DFT results

PBE gives antiperovskite Ca3SnO (space group Pm-3m, cubic) a density ρ of 3.72 g/cm^3, an energy above the convex hull of competing phases of -53 meV atom⁻¹, an E_coh per atom of 4.03 eV per atom and a total density of states (TDOS) at E_F of 0.01 per eV per atom.
r2SCAN+U gives Rb2LiFeF6 (space group Fm-3m, cubic) an enthalpy of formation of -2.98 eV per atom.